Formula & Space group & Case & Method & Remark & Formation energy [eV/atom] & measured \\
\hline
AgAuZnSiSe$_4$ & I$\bar{4}$ & - & DFT-r2SCAN & - & -0.36 & - \\
silver gallium disulfide & P3m1 & - & DFT-HSE06 & - & -0.48 & AgGaS2 (I-42d): formation enthalpy = -302.8 kJ/mol (298 K, EMF) \\
CFN & I4mm & - & r2SCAN+D3(BJ) & - & -0.11 & - \\
BaWAs$_3$ & C2/m & - & DFT-HSE06 & doubtful: it includes the strain energy of another functional's geometry & -0.30 & - \\
CuGePS & R3m & - & DFT-PBEsol & - & -0.26 & - \\
Ta12FeOs3 & I4/mmm & - & BEEF-vdW & doubtful: it includes the strain energy of another functional's geometry & -0.22 & - \\
Ca$_2$YO$_3$ & P$\bar{3}$m1 & - & MACE-MPA-0 (machine-learned potential) & - & -3.02 & - \\
C$_2$Cl$_4$N$_3$P & Cmcm & - & rVV10 & - & -0.25 & - \\
Ti$_2$NbAl$_5$ & I4/mmm & - & MS2 & doubtful: it includes the strain energy of another functional's geometry & -0.40 & - \\
Cd5HgSSe5 & P3m1 & - & DFT-r2SCAN & - & -0.66 & - \\
D022 VPd$_3$ & I4/mmm & - & DFT-PBEsol & - & -0.27 & - \\
Hg$_4$Mg$_3$Se$_2$Te$_5$ & R3m & - & DFT-r2SCAN & - & -0.60 & - \\
monoclinic NiCo2Se4 & C2/m & - & DFT (LDA) & doubtful: it includes the strain energy of another functional's geometry & -0.36 & - \\
Hf$_2$Si$_5$C$_7$ & R3m & - & DFT-PBEsol & - & -0.10 & - \\
MoRh$_2$Al$_3$ & P4/mmm & - & PET-OMat-S (machine-learned potential) & - & -0.72 & - \\
Ba$_2$Mg$_6$GaSi$_2$ & Cm & - & DFT-PBEsol & - & -0.23 & - \\
YPd$_5$Al$_2$ & I4/mmm & - & DFT-HSE06 & doubtful: it includes the strain energy of another functional's geometry & -1.13 & - \\
hafnium monosulfide & P6$_3$/mmc & - & RPA@PBEsol & doubtful: it includes the strain energy of another functional's geometry & -1.53 & - \\
Pt$_3$Ag$_5$ & P4/mmm & - & DFT-PBEsol & - & 0.01 & - \\
CsRbWO$_4$ & I$\bar{4}$ & - & DFT-PBEsol & - & -2.18 & - \\
MnCo2Ni9 & I4/mmm & I4/mmm order with 56% unlike pairs & DFT-r2SCAN & - & -0.07 & - \\
ZnMoO$_3$ & R3c & - & DFT-r2SCAN & - & -1.75 & - \\
HgIn4As4S & R3m & - & DFT-PBEsol & - & -0.20 & - \\
Cs$_2$BaCd$_2$Te$_4$ & C2/m & - & SevenNet-0 (machine-learned potential) & - & -1.06 & - \\
Ru$_3$Ge & Pm$\bar{3}$m & - & SevenNet-l3i5 (machine-learned potential) & - & 0.02 & - \\
YAuZn & Pnma & - & DFT-HSE06 & - & -0.73 & - \\
HgCu$_5$ & P$\bar{6}$2m & - & DFT-HSE06 & - & 0.04 & - \\
MgCd$_2$HgS$_4$ & P3m1 & - & PET-OMat-S (machine-learned potential) & - & -0.70 & - \\
CrMoP$_8$ & C2 & - & DFT-PBEsol & - & -0.39 & - \\
NiPt$_2$ & Cmmm & - & DFT (LDA) & doubtful: it includes the strain energy of another functional's geometry & -0.01 & - \\
BaSrMgGa2As4 & Cm & - & DFT-PBEsol & - & -0.72 & - \\
Ta$_6$MoW$_4$Cu & Imm2 & - & MACE-MPA-0 (machine-learned potential) & - & -0.06 & - \\